* Bi6MoO9Cl6 (C2/m), gap: HSE06, wavelength: 589, thickness: 500: r2SCAN with spin-orbit coupling, by independent particles and with the shift to HSE06's gap, at long wavelengths static refractive index (independent-particle approximation with spin-orbit coupling) 2.36, long-wavelength birefringence in the independent-particle approximation with spin-orbit coupling 0.113